DFT results

[LDA] ordered Sn1.5Ge1.5N4 (#6), biaxially strained by -2% in the (001) plane (remark: doubtful): direction-averaged hole mass m_h (harmonic mean) = 2.092 m_0
[PBEsol] Cs2In2Br3F3 (R3m), +3.6% biaxial strain in the (0001) plane: direction-averaged hole mass m_h (harmonic mean) = 1.305 m_0
[r²SCAN] ordered SrTi0.5Zr0.5O3 (#123) (remark: doubtful): direction-averaged hole mass m_h (harmonic mean) = 1.305 m_0
[GFN1-xTB (tight binding)] ordered W0.5Mo0.5S1.5Se0.5 (#8), biaxially strained by +1.5% in the (100) plane (remark: doubtful: it relaxed to a cell whose proportions differ from the given one's by over 8%): direction-averaged hole mass m_h (harmonic mean) = 0.782 m_0, strain energy E_s = 4.909 meV/atom, mean in-plane stress (negative in compression) = 2.906 GPa
[optB88-vdW] YSc2InN4 (#166), [0001] axis strained uniaxially by -1.2%: direction-averaged hole mass m_h (harmonic mean) = 0.545 m_0
[PBE+D3(BJ)] InGa2N3 (#119), [001] axis strained uniaxially by +2%: direction-averaged hole mass m_h (harmonic mean) = 0.169 m_0, strain energy E_s = 2.336 meV/atom, uniaxial stress σ (positive in tension) = 2.824 GPa
[LDA] Pb2ZrTiO6 (Pmm2), +3% biaxial strain in the (001) plane (remark: doubtful: the cells may differ in a second way, such as a distortion that only some of them made, so their differences needn't come from the stated change): direction-averaged hole mass m_h (harmonic mean) = 0.549 m_0
[GLLB-SC] BaPb2As2O8 (P1), +2% biaxial strain in the (010) plane: direction-averaged hole mass m_h (harmonic mean) = 1.759 m_0
[r²SCAN] half-Heusler TiNiGe (#216): direction-averaged hole mass m_h (harmonic mean) = 0.800 m_0, arithmetic mean of the Voigt and Reuss shear moduli = 94.38 GPa, Young's modulus (Voigt–Reuss–Hill average) = 237.2 GPa, C11 = 271.2 GPa, C12 = 108.0 GPa
[PW91] zirconium silicate (ZrSiO4) (#65): direction-averaged hole mass m_h (harmonic mean) = 1.759 m_0
[LDA] cubic MoF6 (Im-3m) (remark: doubtful): direction-averaged hole mass m_h (harmonic mean) = 6.853 m_0
[PBEsol] YSc2Ga2N5 (#166): direction-averaged hole mass m_h (harmonic mean) = 0.621 m_0
[PBE] ordered LiTa0.5Nb0.5O3 (#148): direction-averaged hole mass m_h (harmonic mean) = 1.633 m_0
[PBEsol] ordered RbTa0.5Nb0.5O3 (#25), under 5 GPa (remark: doubtful): direction-averaged hole mass m_h (harmonic mean) = 1.408 m_0
[r2SCAN+D3(BJ)] AgBiSCl2 (#63): direction-averaged hole mass m_h (harmonic mean) = 0.868 m_0
[LDA] YLaAl2O6 (#164): direction-averaged hole mass m_h (harmonic mean) = 1.680 m_0